DFT-r2SCAN run on LaNi2Al3 (space group P6/mmm), spin-orbit: if heavy finished: α²F-weighted log-average phonon energy from r2SCAN, including any correction for SOC = 15.0 meV, clean-limit London penetration depth (r2SCAN, with any spin-orbit correction) = 50 nm, r2SCAN superconducting coherence length in the clean limit, including any spin-orbit correction = 225 nm, r2SCAN pairing gap variation over the Fermi surface, with spin-orbit correction if any = 81 %, λ⟨ω²⟩ (r2SCAN, with any SOC correction) = 204 meV², thermodynamic critical field Hc at 0 K = 23 mT
DFT-r2SCAN run on ordered Sc2Mg0.5Zn2.5 (space group P4/mmm), spin-orbit: if heavy finished: α²F-weighted log-average phonon energy from r2SCAN, including any correction for SOC = 15.4 meV, λ⟨ω²⟩ (r2SCAN, with any SOC correction) = 121 meV²
DFT-r2SCAN run on Ti2VC3 (space group P-3m1), spin-orbit: if heavy finished: α²F-weighted log-average phonon energy from r2SCAN, including any correction for SOC = 38.4 meV, clean-limit London penetration depth (r2SCAN, with any spin-orbit correction) = 58 nm, r2SCAN superconducting coherence length in the clean limit, including any spin-orbit correction = 123 nm, r2SCAN pairing gap variation over the Fermi surface, with spin-orbit correction if any = 62 %, λ⟨ω²⟩ (r2SCAN, with any SOC correction) = 1256 meV², thermodynamic critical field Hc at 0 K = 36 mT
DFT-r2SCAN run on Sc2N (space group Fd-3m), spin-orbit: if heavy finished: α²F-weighted log-average phonon energy from r2SCAN, including any correction for SOC = 32.1 meV, clean-limit London penetration depth (r2SCAN, with any spin-orbit correction) = 76 nm, r2SCAN superconducting coherence length in the clean limit, including any spin-orbit correction = 1155 nm, λ⟨ω²⟩ (r2SCAN, with any SOC correction) = 493 meV²
DFT-r2SCAN run on Ca2LaRh (space group Pnma), spin-orbit: if heavy finished: α²F-weighted log-average phonon energy from r2SCAN, including any correction for SOC = 7.2 meV, electron–phonon coupling constant times mean square phonon energy = 27.1 meV²
DFT-r2SCAN run on Sc3MgC4 (space group Immm), spin-orbit: if heavy finished: α²F-weighted log-average phonon energy from r2SCAN, including any correction for SOC = 32.5 meV, λL (clean limit) = 77 nm, r2SCAN superconducting coherence length in the clean limit, including any spin-orbit correction = 3688 nm, λ⟨ω²⟩ (r2SCAN, with any SOC correction) = 811 meV²
DFT-r2SCAN run on ScTi2N3 (space group P-3m1), spin-orbit: if heavy finished: α²F-weighted log-average phonon energy from r2SCAN, including any correction for SOC = 34.3 meV, clean-limit London penetration depth (r2SCAN, with any spin-orbit correction) = 48 nm, r2SCAN superconducting coherence length in the clean limit, including any spin-orbit correction = 101 nm, r2SCAN pairing gap variation over the Fermi surface, with spin-orbit correction if any = 40 %, λ⟨ω²⟩ (r2SCAN, with any SOC correction) = 1081 meV²
DFT-r2SCAN run on Sr3Ga3Al (space group Imm2), spin-orbit: if heavy finished: α²F-weighted log-average phonon energy from r2SCAN, including any correction for SOC = 13.3 meV, clean-limit London penetration depth (r2SCAN, with any spin-orbit correction) = 91 nm, r2SCAN superconducting coherence length in the clean limit, including any spin-orbit correction = 308 nm, r2SCAN pairing gap variation over the Fermi surface, with spin-orbit correction if any = 99 %, λ⟨ω²⟩ (r2SCAN, with any SOC correction) = 163 meV²